First-principles data

At the optB88-vdW level, the (010) surface of orthorhombic HfTiSi$_{4}$ (space group Amm2) (7.2 Å thick film) (remark: doubtful: it includes the strain energy of another functional's geometry) shows a γ$_{surf}$ of 2.08 J/m².
At the DFT (PBEsol) level, the (11$\bar{2}$0) surface of trigonal CoNiAsSb (space group P3m1) (7.4 Å thick film) shows a γ$_{surf}$ of 1.19 J/m².